| crystal | space group | system | theory | remark | result |
|---|---|---|---|---|---|
| coincidence interface of Cu(111) with C-terminated 3C-SiC(-1-1-1) | - | coincidence-site match of 13:9 surface cells, θ = 13.9°, SiC strain -1.4%, -1.4% | RPBE | not checked against measurements; an idealized interface | work of cleaving inside the Cu, leaving its interfacial layer attached 2.48 J/m2 |
| pristine rhodium (111) substrate | - | O atom (in CO; bonded to C) of reacted COS (split into CO (on Rh) and S (on Rh)), areal coverage of 1.01 per square nanometer | r²SCAN ΔSCF on r²SCAN+rVV10 geometries | not checked against measurements; other products may be lower | BE(O 1s) + Φ(adsorbate-free surface) − BE(O 1s, O bonded to C in COS gas) -4.98 eV; initial-state contribution to the O 1s core-level shift relative to O bonded to C in gas-phase COS, with the work function of the adsorbate-free surface added -1.00 eV; final-state contribution to the O 1s core-level shift relative to O bonded to C in gas-phase COS, with the work function of the adsorbate-free surface added -3.98 eV |
| loss of OH from Zr(OH)₃ to give Zr(OH)₂ in the gas phase | - | - | B2GP-PLYP-D3(BJ)//ωB97X-D3(BJ) | not checked against measurements; a ground state's spin is unsure | bond dissociation energy (BDE) at 0 K 5.75 eV |
| bare (100) face of TiN | - | Al atom (bonded to 3 C, and to N of the surface) of intact adsorbed AlMe3, areal coverage of 0.86 per square nanometer | r²SCAN+rVV10 | - | shortest Al-C bond distance 1.98 Å; maximum Al–C bond length 2.02 Å; Al–N bond length to the surface 1.94 Å; z coordinate relative to the highest non-hydrogen atom of the slab without adsorbate 2.0 Å |
| unsupported 8-cation-layer (101) slab cleaved from ferroelectric o-ZrO₂ (Pca21) | - | polar along c, 1 O removed from each face per 37 Å² cell and 2 F added per O removed, polarity labels refer to the as-cut slab | r²SCAN+rVV10 | not checked against measurements; the film left that phase as it relaxed, and what it became depends on the search; the k-mesh can miss a band edge | ionization potential of the positively poled surface 8.10 eV; ionization energy of the negative polar surface 8.09 eV; electron affinity (positive polarization face) 3.77 eV; electron affinity of the negative polar surface 3.76 eV; calculated bandgap (counting any surface states) 4.3 eV |
| the gas-phase dissociation SbMe3 → SbMe2 + CH3 | - | - | r²SCAN-D4//ωB97X-D3(BJ) | not checked against measurements | bond dissociation energy (BDE) at 0 K 2.29 eV |
| gaseous AlH2(OEt) | - | name: ethoxodihydridoaluminium | r²SCAN-D4//ωB97X-D3(BJ) | not checked against measurements | VIE 9.86 eV; adiabatic ionization energy 9.26 eV; adiabatic electron affinity (AEA) 0.32 eV; negative-ion vertical detachment energy 1.05 eV |
| gas-phase ligand exchange Ir(C2H4)2Cp + Al(CH3)3 → Ir(C2H4)2(CH3) + Al(CH3)2Cp | - | - | ωB97X-D3(BJ) | - | internuclear separation of the reacting Ir–C bond in the first reactant 2.19 Å; first-reactant Mayer bond order for the Ir–C bond that undergoes reaction 1.98; Hirshfeld atomic charge on iridium in reactant 1 0.20 e; length of the aluminum–carbon bond that reacts in the second reactant 1.96 Å; second-reactant Mayer bond order for the Al–C bond that undergoes reaction 1.05; charge on the aluminum centre in the second reactant by Hirshfeld partitioning 0.59 e |
| surface reaction PH₂* → PH* + H* on the Ni-terminated δ-Ni₂Si(100) surface (axes b < a < c) | - | - | harmonic transition-state theory on RPBE//rev-vdW-DF2 | - | log10 of the forward rate constant in s⁻¹ at 200 °C 8.2; log10 of the forward rate constant in s⁻¹ at 300 °C 9.1; log10 of the forward rate constant in s⁻¹ at 400 °C 9.7; log10(k_rev/s⁻¹) at 300 °C, per site at unit coverages 10.2 |
| acidic Si–O hydrolysis (cluster: Si(OH)₃-OSi(OH)₃, model for: SiO₂, etchant: aq. H₃O⁺) | - | associative pathway, 2 additional explicit waters, etchant concentration 1 mol/L | PBE0-D3(BJ)/SMD//B3LYP-D4 | this method missed its lab check; probably too high, as the hydronium must stay beside the bond | overall free-energy barrier ΔG‡ (25 °C, largest climb from the reactants or any earlier minimum) 85.4 kJ mol⁻¹; log10(k_Eyring/s⁻¹) per bond at 25 °C with 1 mol/L etchant -2.2 |
| interstitial N at the coincidence interface of tetragonal MoSi2(110) with two sheets of graphene | - | most stable interstitial site, one solute atom per 0.71 nm², matched at 4:13 surface cells, rotated by 13.9°, graphene strained by 2.1% and 1.8% | r²SCAN+rVV10 | not checked against measurements; an idealized interface, with no sites tried inside the graphene | energy change on segregation from an interstitial site in bulk MoSi₂ (negative if energetically favourable) -4.49 eV |
| amorphous ternary oxide containing indium and zinc in a mole ratio of 1 to 2 | - | O atom (neighbours Zn at 1.99 Å (which has 4 O), Zn at 1.99 Å (4 O), Zn at 1.99 Å (4 O), In at 2.28 Å (6 O); H at 2.17 Å; 2.17 Å from the defect) at interstitial H (charge 0; as H on metal; nearest metals Zn at 1.7 Å, In at 2.0 Å, Zn at 2.3 Å, In at 2.8 Å and In at 2.9 Å) | LAK on r²SCAN geometries | a learned potential made the glass; the structure isn't a minimum in HSE06; this form is never the stable one in HSE06 | s-orbital spin population in the atom's PAW sphere 0.005 electrons; p-orbital spin population in the atom's PAW sphere 0.151 electrons |
| YPd₂Si₂ | No. 139 | (100)-oriented single crystal, current in the (100) plane at 90° to [010], completely diffuse boundary scattering at the surfaces | r²SCAN + a Boltzmann size-effect model | not checked against measurements; its bulk resistivity comes from a calculation that missed its lab check | ρ(295 K) of a square wire, w = h = 5 nm 19.7 μΩ-cm; ρ(295 K) of a square wire, w = h = 10 nm 14.1 μΩ-cm; ρ(295 K) of a square wire, w = h = 20 nm 11.3 μΩ-cm |
| octafluorocyclobutane adsorbed on bare W(110) | - | 0.88 intact molecules per nm² | r²SCAN+rVV10 | this method missed its lab check | adsorption energy E_ads (negative = exothermic) -0.41 eV |
| a shorted capacitor of polar (Pca21) ZrO2 (111) between Ti(0001) electrodes | - | 6 cation planes thick, hcp Ti strained to fit the film, single domain, polarization counted from cubic fluorite | RPBE on r²SCAN+rVV10 geometries | not checked against measurements; the electrode is strained by up to 7.4%; an electrode reconstructed; an interface reacted | electric field across the film thickness (negative when opposing the polarisation) 0.6 MV/cm |
| single gas-phase pair of neutral He and B atoms | - | lowest state identified, atoms colliding head-on, vs. initial relative kinetic energy | scalar-relativistic CCSD(T) | not checked against measurements | distance of closest approach at 1000 eV 0.0921 Å |
| hydroxylated α-Al2O3(0001), with 15.3 bridging OH per nm² | - | surface O atom (bonded to 2 Al, and to Ti of the adsorbate; level with the adsorbate-free surface's top heavy atom) beside the adsorbed product of the step O-H* + Ti(OiPr)4 → O-Ti(OiPr)3* + iPrOH, coverage 0.73 per nm² | HSE06 ΔSCF on r²SCAN+rVV10 geometries | its lab check passed, but had no case like this; the product may have lower forms | EB(O 1s) (adsorbate-free surface E_vac = 0, calibrated to one experimental line) 533.52 eV; EB(O 1s) − EB(substrate O 1s) -0.64 eV |
| single gas-phase pair of neutral Sr and In atoms | - | unrestricted formalism, lowest electronic state obtained | scalar-relativistic CCSD(T) | unlike r2SCAN's | number of excess majority-spin electrons at a distance of 0.4 Å 1; number of excess majority-spin electrons at a distance of 0.6 Å 3; number of excess majority-spin electrons at a distance of 2.8 Å 1 |
| B at the Mo(001)/TiN(001) coincidence interface | - | areal solute density 1/0.79 nm⁻², commensurate 8:9 surface cells, θ = 45°, ε(TiN) = -0.7%, -0.7% | PBEsol | the same calculation in r2SCAN missed its lab check; an idealized interface, with no sites tried inside the TiN | Rice-Wang ΔW_sep per solute, solute retained on the cleaved Mo surface (< 0 embrittling) -0.39 eV |
| the reaction NbH3Cp2(g) + 8 SiH3Cl(g) → NbSi2(s) + 2 cyclo[CH(SiH3)CHCHCHCH](g) + 4 SiCl2(g) + 21/2 H2(g) | - | - | rev-vdW-DF2 | this method missed its lab check, putting depositions too far uphill | reaction energy without zero-point or thermal corrections 4.41 eV; reaction free energy at 200 °C with each gas at 1 bar -0.56 eV; reaction free energy at 300 °C with each gas at 1 bar -1.48 eV; reaction free energy at 400 °C with each gas at 1 bar -2.42 eV |
| OH- and NH-terminated β-Si₃N₄(0001) (6.0 OH/nm², 6.0 NH/nm²) | - | reaction MoO2Br2 → MoO2Br2(HO)* (in which the surface's Si-O bond parts, with what it took from the surface in brackets), 1.50 nm² surface unit cell | r²SCAN+rVV10 | the slab has a lower form | QTAIM charge of the reacting Si atom at the transition state 3.23 e; QTAIM charge of the reacting Mo atom at the transition state 2.44 e |
| rocksalt-structured AlN with 8.33% of its cation sites taken by Ca and 8.33% by Si | - | cell and ions relaxed to zero stress, single Al₄₀Ca₄Si₄N₄₈ SQS cell | r²SCAN+rVV10 | this method missed its lab check | relative energy (wurtzite phase = 0) 345.5 meV per formula unit |
| non-crystalline InGaZnO₄ formed by cooling at 270 kelvin per picosecond | - | In atom (bonded to 5 O; 3.89 Å from the defect) at interstitial H (charge -1; as H on metal; nearest metals Zn at 1.7 Å, In at 1.8 Å, Zn at 2.9 Å, Ga at 3.2 Å and In at 3.4 Å) | HSE06 on r²SCAN geometries | such values missed their lab check, which had only other elements; a learned potential made the glass; usually not the lowest form at this charge; includes a lasting rearrangement of the glass | ¹¹⁵In NQCC (C_Q) 237 MHz |
| amorphous HfO₂ with 6.7 OH per 100 Å² of surface | - | reaction C4H4N* + H* → pyrrole at a full inhibitor layer of pyrrole (bound by pyrrole + OH* → C4H4N* + H2O; 3.3 per nm²), 1.19 nm² surface unit cell | transition-state theory on ωB97M-V//r²SCAN+rVV10 | r2SCAN+rVV10 missed its lab check on layers' densities and losses; one patch of a glass that a learned potential made | forward activation energy from the Arrhenius equation at 250 °C 0.61 eV; log10 of the forward reaction rate constant in s⁻¹, T = 250 °C 7.0; log10 of the back-reaction rate constant in s⁻¹ at 250 °C 10.6; activation energy from the local Arrhenius slope for gaseous product desorption at 250 °C 0.67 eV; log10(k_des/s⁻¹) of the gaseous product at 250 °C 10.3 |